DFT results

1. ordered GaTe0.25Se0.75 (space group P2/m, #10), two-dimensional (2D) nanosheet, layer count 1: r2SCAN+D3(BJ) (remark: doubtful) electron affinity χ 3.58 eV
2. ordered Hf0.5Zr0.5O2 (space group Pmmn, #59), (100) facet, t_film = 5.3 Å: LDA electron affinity χ 2.42 eV
3. silver bismuth sulfide (AgBiS2) (space group R-3m, #166), (11-20) facet, t_film = 4.0 Å: GGA-PBE electron affinity χ 3.40 eV
4. ordered RbCl0.5Br0.5 (space group P4/mmm, #123), (110) facet, t_film = 5.8 Å: GGA-PBE electron affinity χ 1.54 eV
5. zinc-blende SnC (space group F-43m), (110) surface, 8.9 Å film, hydrogen-capped: LDA electron affinity χ 2.92 eV
6. diamond cubic tin, (111) facet, 3.8 Å layer with hydrogen surface passivation: GGA-PBE electron affinity χ 3.98 eV
7. magnesium telluride (MgTe) (space group P6_3mc, #186), (10-10) facet, t_film = 8.0 Å: PBE0@PBE electron affinity χ 3.07 eV
8. InGaSSe (space group R3m, #160), two-dimensional (2D) nanosheet, layer count 1: r2SCAN+D4 (remark: doubtful) electron affinity χ 4.31 eV
9. cubic cesium hexafluoroaluminate, (110) facet, t_film = 13.0 Å: GGA-PBEsol electron affinity χ 1.35 eV
10. 4H-lead iodide, two-dimensional (2D) nanosheet, 3L: PBE0@PBE electron affinity χ 3.33 eV
11. lead(II) oxide (PbO) (space group P4/nmm, #129), two-dimensional (2D) nanosheet, layer count 1: rVV10 electron affinity χ 2.25 eV
12. zinc chloride (ZnCl2) (space group R-3m, #166), two-dimensional (2D) nanosheet, 3L: LDA electron affinity χ 3.96 eV